[HSE06 on r²SCAN geometries] a-InGaZnO4 at a low density of 5.24 g/cm³, In atom (neighbours O at 2.09, 2.11, 2.12, 2.17 and 2.22 Å; nearest metal In at 3.11 Å; 2.29 Å from the defect) at an O vacancy (charge +1; the missing O was bonded to 2 In and 1 Ga; nearest metals Ga at 1.8 Å, In at 2.3 Å, In at 2.4 Å, Ga at 3.2 Å and In at 3.4 Å) (remark: not checked against measurements; a learned potential made the glass; this method's Ga and In couplings were 30 to 70% too small in two measured radicals; the isotropic part lacks core polarization; this form is never the stable one in HSE06): isotropic hyperfine constant A_iso of ¹¹⁵In = 114 MHz, principal ¹¹⁵In hyperfine coupling constant of least magnitude = 106 MHz, ¹¹⁵In A-tensor principal value (middle by absolute value) = 106 MHz, largest-magnitude principal value of the ¹¹⁵In hyperfine tensor = 129 MHz